Simulation summary

Cd3MnTe4 (Pmm2), (122) surface
functional: r²SCAN+rVV10
surface energy: 0.4 J/m²

orthorhombic SrH₂
functional: HSE06
computed least direct gap: 4.92 eV

Zn2PN3 (Cmc21)
functional: AFQMC on cohesion (against r²SCAN)
correction by AFQMC to the cohesive energy: 0.02 eV per atom

Sr₃Mg₂Al₉ (Immm)
functional: r2SCAN
computed band gap: 0.0 eV